DFT results

At the LDA level, WCo5Pd2 (space group Fmmm) shows a net magnetic moment μ of 0.56 μB per atom. At the PET-OMat-S (machine-learned potential) level, Hf2TiSi2 (space group C2/m) shows a heat of formation of -0.69 eV per atom.